Formula, Space group, Case, Method, Remark, Result
rhombohedral LiSnAs, R-3m, "neutral Sn-on-Li antisite, vs. pure elements, 24 atoms/cell", DFT-HSE06, doubtful: it includes the strain energy of another functional's geometry, E_f 2.66 eV
monoclinic Pt3TeSe5, Cm, -, HSE06+D3(BJ), doubtful: it includes the strain energy of another functional's geometry, E_form -0.45 eV/atom
Sc9Bi3CN2, P-3m1, -, DFT-PBEsol, -, D(E) averaged from about 0.4 eV below to about 0.4 eV above E_F 0.795 states/eV per atom; VRH shear modulus G 64.50 GPa; Young's modulus E in the Hill approximation 160.8 GPa; Γ-point frequency of the computational cell's topmost phonon branch 499.0 1/cm; formation energy referenced to the Pm-3m phases of Sc3BiN and Sc3BiC -1.424 meV/atom; Poisson's ratio ν_H in the Hill approximation 0.246
tetragonal Zr4Sn4Fe2CoNi, P4, -, mBEEF, doubtful: it includes the strain energy of another functional's geometry, E_form -0.41 eV/atom
MoCo5, P-62m, "(10-10) surface, 15.1 Å film", DFT-HSE06, doubtful, work function Φ 4.53 eV
La3RhIn4, Im-3m, -, DFT-HSE06, -, calculated E_gap 0.00 eV
trigonal SrGeV2O8, P-3, "neutral Ge-on-vanadium antisite, supercell of 36 atoms", DFT-HSE06, -, calculated widest DOS gap near the Fermi level E_F 3.304 eV; calculated energy gap between occupied and unoccupied states 1.595 eV; total spin magnetic moment of the cell 1 μB; largest on-site spin moment 0.698 μB
orthorhombic Cs2ZnSi, Cmcm, "(0 1 0) surface, d_slab = 7.8 Å", DFT-PBEsol, -, specific surface energy 0.28 J/m^2
LiNbFeSn, F-43m, -, DFT-PBEsol, -, hole effective mass (harmonic mean over directions) 0.891 m0; VRH shear modulus G 80.89 GPa; Young's modulus E in the Hill approximation 207.1 GPa; single-crystal elastic constant C11 259.7 GPa; single-crystal elastic constant C12 105.8 GPa
cubic IrRhZnSn, F-43m, "(1 1 0) surface, d_slab = 4.4 Å", TM, -, work function Φ 4.79 eV
tetragonal SrRuGa, P4/nmm, "(1 0 1) surface, d_slab = 15.1 Å", HSEsol, -, D(E) averaged from about 0.2 eV below to about 0.2 eV above E_F 0.346 states/eV per atom
Pt2S2SeTe, P3m1, "Cl substituting for Te (site 2 of 2), 1 in 6", r²SCAN+D3(BJ), -, D(E) averaged from about 0.4 eV below to about 0.4 eV above E_F 0.247 states/eV per atom
tetragonal ordered Sn0.25Ge0.5Si0.25Se2, P-4, -, DFT-HSE06, -, calculated widest DOS gap near the Fermi level E_F 2.692 eV; calculated energy gap between occupied and unoccupied states 2.692 eV
rhombohedral Ag6AsPO8, R3, -, HSE12s, -, calculated E_gap 1.98 eV
tetragonal Hf2IrCo2, P4/mbm, "(1 0 0) surface, d_slab = 9.9 Å", DFT (LDA), doubtful, D(E) averaged from about 0.2 eV below to about 0.2 eV above E_F 1.158 states/eV per atom
hexagonal Mg3PtAl3Ge2, P-62m, "(10-10) surface, d_slab = 17.5 Å", optB88-vdW, -, work function Φ 4.18 eV
trigonal GaAl5, P-3m1, "neutral Ga-on-Al antisite (site 1 of 3), Ga-rich limit, 24-atom supercell", DFT-r2SCAN, -, E_f 0.26 eV
alpha-RbN3, I4/mcm, -, PBEsol+D3(BJ), -, calculated widest DOS gap near the Fermi level E_F 4.215 eV; calculated energy gap between occupied and unoccupied states 4.215 eV
triclinic H4CdCN2OCl2, P-1, "substitutional Se on the Cl site (2-fold site), site fraction 1/8", r²SCAN+D3(BJ), -, a 3.828 Å; length of lattice vector b 7.871 Å; c 9.566 Å; avg. dopant–NN distance 2.470 Å; relative change in mean atomic volume -0.463 %
monoclinic IrSi, P2_1/c, "(1 0 0) surface, d_slab = 16.8 Å", HISS, -, D(E) averaged from about 0.2 eV below to about 0.2 eV above E_F 0.173 states/eV per atom
ZrCoSiGe, R3m, -, PBEsol+DMFT, -, largest persistent d-electron local moment in the paramagnet 0.122 μB; largest instantaneous d-shell magnetic moment 1.335 μB
monoclinic V3S4, C2/m, "(0 1 0) surface, d_slab = 6.4 Å", PBEsol+DMFT, not the ground state, largest persistent d-electron local moment in the paramagnet 2.509 μB; largest instantaneous d-shell magnetic moment 2.794 μB
orthorhombic TiCo, Pnma, "(1 0 0) surface, d_slab = 5.2 Å", r²SCAN+rVV10, -, specific surface energy 2.74 J/m^2
orthorhombic FeIr2Rh, Pmm2, "(1 1 0) surface, d_slab = 4.3 Å", DFT-HSE06, not the ground state, calculated E_gap 0.00 eV